{"formula": "Hf7NbIn4", "sg": "Cm", "xc": "MACE-MPA-0 (machine-learned potential)", "remark": "doubtful: the cell and its end members may not have kept one structure", "energy of mixing ΔE_mix (reference states: Nb2In and Hf2In, both in space group Cmcm) [meV per atom]": -3.359}